Formula, Space group, Functional, E_form [eV/atom]
La5RhGa2, Pbam, r2SCAN, -0.59
Zr2ON2, Pnma, r2SCAN, -2.31
Rb8PaO6, R-3, r²SCAN+rVV10, -1.89
FeNiIrGa, F-43m, r2SCAN, -0.29
NbV4W5, P4/mmm, r2SCAN, -0.05
CaY3Mg8, P3m1, r2SCAN, -0.11
LaAu3Si, I4mm, r2SCAN, -0.68
TlPuGeS4, P-1, r²SCAN+rVV10, -1.08
Ni6AuZn2, C2/m, r2SCAN, -0.06
ZrIrP, Pnma, r2SCAN, -1.26
LuCo2Ge2, I4/mmm, r2SCAN, -0.50
CsPuCl14, C2, r²SCAN+rVV10, -1.00
Ti4WCo3, P4/mmm, r2SCAN, -0.27
Sc3Ag4Ga2, C2/m, r2SCAN, -0.35
Y3NiGa2, Pnma, r2SCAN, -0.61
Rb4KCuSb2, R-3m, r²SCAN+rVV10, -0.45